Computed values

| crystal | symmetry | system | functional | remark | result |
|---|---|---|---|---|---|
| HZO (HfZrO<sub>4</sub>) | Pc, no. 7 | platinum substitutional on hafnium, total spin moment of 1 μB in the -5 charge state and 0 μB in the -6 charge state | DFT (r2SCAN) | it has rearranged away from the named sites; one charge is never the lowest (negative U); an unsure charge correction; such values missed their lab check | lattice relaxation energy in charge state -5, starting from the relaxed structure of charge state -6 0.99 eV; Huang-Rhys parameter for charge state -5, from the relaxed geometry of charge state -6 34; accepting-mode phonon energy ħΩ for charge state -5, along the -5/-6 configuration coordinate 23 meV; lattice relaxation energy in charge state -6, starting from the relaxed structure of charge state -5 1.03 eV; Huang-Rhys parameter for charge state -6, from the relaxed geometry of charge state -5 36; accepting-mode phonon energy ħΩ for charge state -6, along the -5/-6 configuration coordinate 23 meV |
| beta-silicon nitride | P6<sub>3</sub>/m, no. 176 | phosphorus substitutional on nitrogen, at the N site with 3 Si neighbors (average distance 1.74 Å), spin moment 1 μB in the +1 charge state and 0 μB in the 0 charge state, with the +1 charge state in a metastable structure | DFT (r2SCAN) | one charge is never the lowest (negative U); from an extrapolated curve; such values missed their lab check | lattice relaxation energy in charge state +1, starting from the relaxed structure of charge state 0 0.85 eV |
| 4H-silicon carbide | P6<sub>3</sub>mc, no. 186 | chlorine substitutional on carbon, at the h site of C, total magnetic moment 1 μ_B for q = +2 and 0 μ_B for q = +1 | HISS | the spin is unsure; such values missed their lab check | lattice relaxation energy in charge state +2, starting from the relaxed structure of charge state +1 0.56 eV; Huang-Rhys parameter for charge state +2, from the relaxed geometry of charge state +1 8.3; accepting-mode phonon energy ħΩ for charge state +2, along the +2/+1 configuration coordinate 62 meV; lattice relaxation energy in charge state +1, starting from the relaxed structure of charge state +2 0.39 eV; Huang-Rhys parameter for charge state +1, from the relaxed geometry of charge state +2 5.7; accepting-mode phonon energy ħΩ for charge state +1, along the +2/+1 configuration coordinate 61 meV |
| hexagonal gallium nitride | - | fluorine interstitial, total spin moment of 0 μB in the +1 charge state and 1 μB in the 0 charge state | DFT (r2SCAN) | one charge is never the lowest (negative U); from an extrapolated curve; such values missed their lab check | lattice relaxation energy in charge state +1, starting from the relaxed structure of charge state 0 1.17 eV; lattice relaxation energy in charge state 0, starting from the relaxed structure of charge state +1 3.11 eV |
| monoclinic hafnium oxide | P2<sub>1</sub>/c, no. 14 | osmium substitutional on hafnium, total spin moment of 1 μB in the -1 charge state and 0 μB in the -2 charge state | HISS | such values missed their lab check | lattice relaxation energy in charge state -1, starting from the relaxed structure of charge state -2 1.18 eV; Huang-Rhys parameter for charge state -1, from the relaxed geometry of charge state -2 34; accepting-mode phonon energy ħΩ for charge state -1, along the -1/-2 configuration coordinate 29 meV; lattice relaxation energy in charge state -2, starting from the relaxed structure of charge state -1 1.02 eV; Huang-Rhys parameter for charge state -2, from the relaxed geometry of charge state -1 32; accepting-mode phonon energy ħΩ for charge state -2, along the -1/-2 configuration coordinate 26 meV |
| zinc-blende boron nitride | - | oxygen substitutional on nitrogen, total spin moment of 1 μB in the 0 charge state and 0 μB in the -1 charge state | HISS | one charge is never the lowest (negative U); such values missed their lab check | lattice relaxation energy in charge state 0, starting from the relaxed structure of charge state -1 2.18 eV; Huang-Rhys parameter for charge state 0, from the relaxed geometry of charge state -1 22; accepting-mode phonon energy ħΩ for charge state 0, along the 0/-1 configuration coordinate 98 meV; lattice relaxation energy in charge state -1, starting from the relaxed structure of charge state 0 1.39 eV; Huang-Rhys parameter for charge state -1, from the relaxed geometry of charge state 0 13; accepting-mode phonon energy ħΩ for charge state -1, along the 0/-1 configuration coordinate 107 meV |
| IGZO (InGaZnO<sub>4</sub>) | P2/m, no. 10 | lithium substitutional on zinc, ordered cation arrangement, net magnetization 2 μB (q = +1), 1 μB (q = 0) | DD-r²SCAN | from an extrapolated curve; such values missed their lab check | lattice relaxation energy in charge state +1, starting from the relaxed structure of charge state 0 1.04 eV; Huang-Rhys parameter for charge state +1, from the relaxed geometry of charge state 0 30 |
| alpha-quartz silica | P3<sub>2</sub>21, no. 154 | complex of the oxygen vacancy and a tin substitutional on silicon, total spin moment of 1 μB in the +1 charge state and 0 μB in the 0 charge state | hybrid DFT (HSE06) | one charge is never the lowest (negative U); such values missed their lab check | lattice relaxation energy in charge state +1, starting from the relaxed structure of charge state 0 1.98 eV; lattice relaxation energy in charge state 0, starting from the relaxed structure of charge state +1 2.44 eV |
| diamond cubic silicon | Fd-3m, no. 227 | complex of a substitutional tin impurity and a substitutional sulfur impurity, total spin moment of 1 μB in the +1 charge state and 0 μB in the 0 charge state | HISS | such values missed their lab check | lattice relaxation energy in charge state +1, starting from the relaxed structure of charge state 0 0.02 eV; Huang-Rhys parameter for charge state +1, from the relaxed geometry of charge state 0 0.51; accepting-mode phonon energy ħΩ for charge state +1, along the +1/0 configuration coordinate 34 meV; lattice relaxation energy in charge state 0, starting from the relaxed structure of charge state +1 0.02 eV; Huang-Rhys parameter for charge state 0, from the relaxed geometry of charge state +1 0.49; accepting-mode phonon energy ħΩ for charge state 0, along the +1/0 configuration coordinate 33 meV |
| corundum (alumina) | - | iridium substitutional on aluminum, total spin moment of 1 μB in the -1 charge state and 2 μB in the -2 charge state | DFT (r2SCAN) | one charge is never the lowest (negative U); the spin is unsure; from an extrapolated curve; such values missed their lab check | lattice relaxation energy in charge state -2, starting from the relaxed structure of charge state -1 1.77 eV; Huang-Rhys parameter for charge state -2, from the relaxed geometry of charge state -1 44 |
| baddeleyite (zirconia) | - | cobalt substitutional on zirconium, total spin moment of 5 μB in the 0 charge state and 4 μB in the -1 charge state | hybrid DFT (HSE06) | from an extrapolated curve; such values missed their lab check | lattice relaxation energy in charge state 0, starting from the relaxed structure of charge state -1 1.08 eV; Huang-Rhys parameter for charge state 0, from the relaxed geometry of charge state -1 29 |
| CuAu-I ordered InGaAs2 | P-4m2 | Ir on Ga's site, net spin 1 μB at charge +1 and 2 μB at charge 0 | DD-r²SCAN | the spin is unsure; such values missed their lab check | lattice relaxation energy in charge state +1, starting from the relaxed structure of charge state 0 0.13 eV; Huang-Rhys parameter for charge state +1, from the relaxed geometry of charge state 0 11; accepting-mode phonon energy ħΩ for charge state +1, along the +1/0 configuration coordinate 12 meV; lattice relaxation energy in charge state 0, starting from the relaxed structure of charge state +1 0.14 eV; Huang-Rhys parameter for charge state 0, from the relaxed geometry of charge state +1 11; accepting-mode phonon energy ħΩ for charge state 0, along the +1/0 configuration coordinate 12 meV |